| Compound | Symmetry | Case | Method | Remark | Result |
|---|---|---|---|---|---|
| Ge1 Si10 Sn1 | Cm | neutral silicon-site vacancy (V_Si) (site 8 of 10), 36-atom cell, from the pure elements | PET-OMAD-S (machine-learned potential) | - | E_form 3.10 eV |
| YTi2Ga4 | I4/mmm | (101) surface, 4.2 Å film | PET-OMAD-S (machine-learned potential) | - | γ_surf 1.42 J m-2 |
| SnS2 | - | Se substituting for S in a sheet, 1 in 24 | HSE06+D3(BJ) | - | IP 7.33 eV |
| MnPS3 | C2/m | sheet, 1 layer | r²SCAN+rVV10 | not the ground state | IP 5.72 eV |